DFT results

Formula, System, Functional, Remark, Total Bader charge of the atoms that came from the gas (with the products adsorbed) [e]
bixbyite-structured Y₂O₃ (111) surface without adsorbates, "etch step *YF + HF(g) → *YF-F + H (on 1 O) (HF splitting its H-F bond; once the site has reacted with 1 HF), lateral cell size: 1.94 nm²", r2SCAN+rVV10, charges from the smooth valence density, -0.14
clean rutile SnO₂(110) surface, "etch step SF4(g) → F (on 1 Sn) + SF3 (on 1 O) (SF4 breaking its S-F bond), lateral cell size: 1.29 nm²", r2SCAN+rVV10, sensitive to the slab's thickness; charges from the smooth valence density, -0.14